Sc4AsTe4 (C2/m) by PBEsol => lowest optical-branch frequency at the BZ center (negative for an imaginary mode) 65.99 1/cm
ScPdSi (P31m), neutral Sc interstitial, 27-atom cell, from the pure elements by PBEsol => ΔEf 3.42 eV
In5AlAsP5 (No. 146) by r2SCAN => hole effective mass (harmonic mean over directions) 0.236 m_e, energy of mixing ΔE_mix (reference states: In5AlAs6 and In5AlP6, both in space group R3) 2.941 meV per atom
FeN2 (Pnnm), (010) surface, 11.4 Å film by TM (remark: doubtful: it includes the strain energy of another functional's geometry) => E_surf 1.84 J/m^2
ordered In0.8Al0.2As(100) slab (No. 82), 14.2 Å slab by N12-SX => calculated electronic band gap 1.47 eV
ReSeTe, two-dimensional crystal by HSE06 => a-axis lattice constant 6.796 angstrom, b lattice parameter 6.991 angstrom, height difference Δz between the highest and lowest atoms 3.743 angstrom
Ag2CuSn (Pmmn), In substituting for Sn, 25% In by r2SCAN => N(E) within ~0.4 eV of EF 0.272 states/eV per atom
In2Au2Sn (No. 164), Cu at the Au position (CuAu), substituted fraction x = 1/12 by PET-OMat-S (machine-learned potential) => ΔE_sub 0.73 eV